Simulation summary

Si: the Si(001) surface with 3 Si added, structure 4d17a4 by PBEsol => energy from the start -0.23 eV
HfO2: the (−111) surface of monoclinic HfO2 with 3 O and 2 H added, structure e80cf7 by DFT (r2SCAN) => energy from the start -2.35 eV